Simulation summary

formula, space group, case, functional, remark, result, expt.
Ag2HgPbS2Te2, Aem2, -, r²SCAN, -, reflectivity at 589 nm 27.56 %; optical constant k at λ = 589 nm 1.144; refractive index at 193 nm 1.647; optical constant k at λ = 193 nm 1.736, -
Sc3InO6, R3, -, G0W0+BSE, -, reflectivity at 589 nm 13.55 %; refractive index at 589 nm 2.165, -
KNaZnCdBiSb, P3m1, -, r²SCAN, -, reflectivity at 589 nm 41.44 %; refractive index at 589 nm 4.381; optical constant k at λ = 589 nm 0.986; refractive index at 193 nm 0.864; optical constant k at λ = 193 nm 1.753, -
NiBiNO, P4/nmm, at 12 GPa, GGA-PBEsol, -, reflectivity at 589 nm 31.18 %; refractive index at 589 nm 3.156; optical constant k at λ = 589 nm 1.035; refractive index at 193 nm 2.062; optical constant k at λ = 193 nm 2.171, -
TaNi2Pd, Pmmn, -, r²SCAN, -, reflectivity at 589 nm 54.45 %; refractive index at 589 nm 4.386; optical constant k at λ = 589 nm 3.083; refractive index at 193 nm 1.400; optical constant k at λ = 193 nm 2.213, -
TaTiCo6, I4mm, -, GAM, doubtful, reflectivity at 589 nm 62.94 %; refractive index at 589 nm 4.422; optical constant k at λ = 589 nm 4.281; refractive index at 193 nm 0.976; optical constant k at λ = 193 nm 2.086, -
Li2BaSiO4, I-42m, "biaxial ε∥ = -1%, (100) plane", G0W0+BSE, -, reflectivity at 589 nm 8.116 %; refractive index at 589 nm 1.797, -
SrTl2P2, P6_3/mmc, -, r²SCAN, -, reflectivity at 589 nm 42.35 %; optical constant k at λ = 589 nm 1.645; refractive index at 193 nm 0.988; optical constant k at λ = 193 nm 2.220, -
Sc2Cu2Ga, P4/mbm, -, GGA-PBEsol, -, reflectivity at 589 nm 53.89 %; refractive index at 589 nm 2.865; optical constant k at λ = 589 nm 3.149; refractive index at 193 nm 1.240; optical constant k at λ = 193 nm 1.887, -
Pt5NiCu4, P4/mmm, -, r²SCAN, -, reflectivity at 589 nm 68.38 %; refractive index at 589 nm 2.140; optical constant k at λ = 589 nm 4.149; refractive index at 193 nm 1.402; optical constant k at λ = 193 nm 1.672, -
AgCuIn2S4, I-42m, +3.38% shear strain between [001] and [110], GGA-PBEsol, -, reflectivity at 589 nm 25.11 %; refractive index at 589 nm 2.760; optical constant k at λ = 589 nm 0.778; refractive index at 193 nm 2.030; optical constant k at λ = 193 nm 1.879, -
PdO2F5, P1, at 0.5 GPa, rev-vdW-DF2, -, reflectivity at 589 nm 30.58 %; refractive index at 193 nm 0.195; optical constant k at λ = 193 nm 0.793, -
MgPd3Cu2, P-3m1, "biaxial ε∥ = +1.5%, (10-10) plane", AM05, -, reflectivity at 589 nm 62.04 %; refractive index at 589 nm 2.251; optical constant k at λ = 589 nm 3.627; refractive index at 193 nm 1.089; optical constant k at λ = 193 nm 1.313, -
PdTe5, C2/m, "under biaxial strain of +2% in the (001) plane, other dimensions fixed", GGA-PBEsol, doubtful: it relaxed to a cell whose proportions differ from the given one's by over 8%, reflectivity at 589 nm 77.68 %; refractive index at 589 nm 1.995; optical constant k at λ = 589 nm 5.176; refractive index at 193 nm 1.603; optical constant k at λ = 193 nm 1.579, -
CrSn2O6, P4_2/mnm, -, GGA-PBEsol, doubtful, reflectivity at 589 nm 19.53 %; optical constant k at λ = 589 nm 0.454, -
1T-TiSe2, P-3m1, -1.5% uniaxial strain along [1-100], r2SCAN+D3(BJ), -, reflectivity at 589 nm 37.38 %; refractive index at 589 nm 2.063; optical constant k at λ = 589 nm 1.948; refractive index at 193 nm 1.089; optical constant k at λ = 193 nm 1.652, unstrained TiSe2 (P-3m1): refractive index 5.92
Ti3Rh2Cu2Al, Pmm2, -, MS-B86bl, -, reflectivity at 589 nm 53.73 %; refractive index at 589 nm 3.170; optical constant k at λ = 589 nm 3.164; refractive index at 193 nm 1.362; optical constant k at λ = 193 nm 2.127, -
Hf3GeO, Cmcm, [100] axis strained uniaxially by +2.4%, r2SCAN+rVV10, -, reflectivity at 589 nm 50.15 %; refractive index at 589 nm 3.114; optical constant k at λ = 589 nm 2.840; refractive index at 193 nm 1.878; optical constant k at λ = 193 nm 1.852, -
Ca2TcO4, I4/mmm, -, GGA-PBEsol, -, reflectivity at 589 nm 0.343 %; refractive index at 589 nm 1.052; optical constant k at λ = 589 nm 0.108; refractive index at 193 nm 2.178; optical constant k at λ = 193 nm 1.043, -
Cr7Ge, Pm-3, -, TM, -, reflectivity at 589 nm 67.56 %; refractive index at 589 nm 4.088; optical constant k at λ = 589 nm 4.951; refractive index at 193 nm 1.163; optical constant k at λ = 193 nm 2.469, -
β-PbO2, P4_2/mnm, "biaxial ε∥ = +2%, (001) plane", r²SCAN, -, reflectivity at 589 nm 20.30 %; refractive index at 589 nm 2.443; optical constant k at λ = 589 nm 0.638; refractive index at 193 nm 1.662; optical constant k at λ = 193 nm 0.804, "unstrained PbO2 (plattnerite, rutile type, P42/mnm): refractive index 2.3 (at 589 nm, mean)"
MoAu3, Pmmn, -, OFR2, -, reflectivity at 589 nm 50.43 %; refractive index at 589 nm 3.485; optical constant k at λ = 589 nm 2.830; refractive index at 193 nm 1.331; optical constant k at λ = 193 nm 2.208, -
V5Mn3, P4/mmm, -, r²SCAN, -, reflectivity at 589 nm 62.43 %; refractive index at 589 nm 4.664; optical constant k at λ = 589 nm 4.193; refractive index at 193 nm 0.642; optical constant k at λ = 193 nm 2.665, -
Hg5Sn2S7, C2/m, at 2 GPa, r²SCAN, -, reflectivity at 589 nm 29.08 %; refractive index at 589 nm 2.375; optical constant k at λ = 589 nm 1.416; refractive index at 193 nm 1.182; optical constant k at λ = 193 nm 1.632, -